Computed values

| crystal | theory | maximum local magnetic moment [μB] | μ0M [T] | E(lowest non-FM order) − E(FM) [meV per magnetic atom] |
|---|---|---|---|---|
| tetragonal SrCuO2 | r²SCAN | 0.46 | 0.00 | -31 |